Mg2AgZn (space group Fm-3m), Cu substituting for Ag, 1 in 8 by PBE+D3 → average DOS within approximately ±0.4 eV of the Fermi level 0.267 states/eV per atom
Mg2AlIn (space group P2/m) by r2SCAN+rVV10 → average DOS within approximately ±0.4 eV of the Fermi level 0.381 states/eV per atom
TaNbC2 (space group P-6m2) by DFT-PBE → average DOS within approximately ±0.4 eV of the Fermi level 0.764 states/eV per atom, G_VRH 116.9 GPa, Young's modulus (Voigt–Reuss–Hill average) 307.9 GPa, c11 482.2 GPa, c12 165.1 GPa, c13 137.9 GPa
Si6CGe5 (space group P3m1) by DFT-PBE → average DOS within approximately ±0.4 eV of the Fermi level 0.079 states/eV per atom
HfTiN2 (space group P2/m) by DFT-PBEsol → average DOS within approximately ±0.4 eV of the Fermi level 0.376 states/eV per atom
C15 NbCr2, neutral missing chromium atom, periodic cell with 24 atoms by DFT-PBEsol (remark: doubtful: the average over energy may be far from the value at the Fermi level itself, and can even change the other way) → average DOS within approximately ±0.4 eV of the Fermi level 1.023 states/eV per atom
spinel Ni3O4 by DFT-r2SCAN → average DOS within approximately ±0.4 eV of the Fermi level 0.657 states/eV per atom
MgAgSb (space group F-43m), germanium-on-antimony substitution, site fraction 1/8 by LDA+SOC → average DOS within approximately ±0.4 eV of the Fermi level 0.170 states/eV per atom
SrCuSb (space group P6_3/mmc), germanium-on-antimony substitution, site fraction 1/8 by DFT-PBEsol → average DOS within approximately ±0.4 eV of the Fermi level 0.177 states/eV per atom
rock-salt ZrN (space group Fm-3m) by DFT (LDA) → average DOS within approximately ±0.4 eV of the Fermi level 0.305 states/eV per atom
Ag2LuB6 (space group Cmmm) by DFT-PBEsol → average DOS within approximately ±0.4 eV of the Fermi level 0.278 states/eV per atom
B2 ZrRu, neutral hydrogen in an interstitial position, periodic cell with 32 atoms by DFT-PBEsol → average DOS within approximately ±0.4 eV of the Fermi level 0.392 states/eV per atom
Ca2N (space group R-3m), carbon-on-nitrogen substitution, 14.3% C substitution by DFT-PBEsol → average DOS within approximately ±0.4 eV of the Fermi level 0.362 states/eV per atom
InBi (space group Immm) by revPBE+D3(BJ) → average DOS within approximately ±0.4 eV of the Fermi level 0.476 states/eV per atom
alpha-Ti, neutral hydrogen in an interstitial position, periodic cell with 36 atoms by DFT-PBE → average DOS within approximately ±0.4 eV of the Fermi level 1.242 states/eV per atom
ZrTiN2 (space group P4/mmm) by DFT-PBEsol → average DOS within approximately ±0.4 eV of the Fermi level 0.408 states/eV per atom
double perovskite Cs2KAgF6, barium-on-potassium substitution, site fraction 1/4 by DFT-PBEsol (remark: doubtful: the average over energy may be far from the value at the Fermi level itself, and can even change the other way) → average DOS within approximately ±0.4 eV of the Fermi level 0.518 states/eV per atom
Hf2S2SeTe (space group P3m1), iodine-on-tellurium substitution, site fraction 1/4 by rVV10 → average DOS within approximately ±0.4 eV of the Fermi level 0.320 states/eV per atom
TaSiC2 (space group R3m), neutral missing silicon atom, periodic cell with 28 atoms by DFT-PBE → average DOS within approximately ±0.4 eV of the Fermi level 0.280 states/eV per atom
Li3FeN2 (space group C2/c) by DFT-PBEsol → average DOS within approximately ±0.4 eV of the Fermi level 0.367 states/eV per atom, spin polarization ratio near the Fermi energy -34.02 %, maximum site-projected spin moment 0.728 μB
rock-salt TiC (space group Fm-3m) by DFT (LDA) → average DOS within approximately ±0.4 eV of the Fermi level 0.163 states/eV per atom
Ta2CN (space group Pmma), hydrogen-on-nitrogen substitution, site fraction 1/8 by RPBE → average DOS within approximately ±0.4 eV of the Fermi level 0.474 states/eV per atom
MoB2 (space group P6_3/mmc), neutral missing molybdenum atom, periodic cell with 48 atoms by DFT-r2SCAN → average DOS within approximately ±0.4 eV of the Fermi level 0.268 states/eV per atom
HfZrTiN3 (space group P3m1), fluorine-on-nitrogen substitution (site 4 of 6), 16.7% F substitution by DFT-PBE → average DOS within approximately ±0.4 eV of the Fermi level 0.445 states/eV per atom